- wurtzite AlN, vacant N site adjacent to a S substitutional on N (Va_N–S_N), charge -1, spin 1/2, about C1 symmetry, nucleus: Al with 3 N at 1.94 to 1.97 Å, with the most spin: HSE ²⁷Al CQ -5.34 MHz, asymmetry parameter of the electric-field-gradient (EFG) tensor 0.38, spin-up minus spin-down electron count in the atom's Voronoi cell 0.192 electrons, s-orbital spin population in the atom's PAW sphere 0.038 electrons, net p-electron spin within the atom's projector augmented-wave sphere 0.041 electrons, d contribution to the site's PAW-sphere spin magnetisation 0.004 electrons
- sapphire (Al2O3), Ni interstitial (Ni_i), charge +1, spin 1/2, about Ci symmetry, nucleus: Al with 6 O at 1.84 to 2.01 Å and 1 Ni at 2.18 Å, 2.18 Å from the atom with the most spin, mean of 2 alike: HSE ²⁷Al CQ -4.62 MHz, asymmetry parameter of the electric-field-gradient (EFG) tensor 0.02, spin-up minus spin-down electron count in the atom's Voronoi cell -0.006 electrons, s-orbital spin population in the atom's PAW sphere -0.002 electrons, net p-electron spin within the atom's projector augmented-wave sphere -0.002 electrons, d contribution to the site's PAW-sphere spin magnetisation -0.001 electrons